DFT results

PET-OMAD-S (machine-learned potential) gives Hg₂Mg₄SSe₅ in Cm a θD from the mean sound velocity of 183.8 K.